rutile TiO2 (P42/mnm), interstitial H, charge 0, spin 1/2, about C1 symmetry, nucleus: Ti with 6 O at 1.90 to 2.01 Å, 3.56 Å from the atom with the most spin by HSE (remark: not checked against measurements) → quadrupole coupling constant eQV_zz/h for titanium-47 -15.8 MHz, η 0.46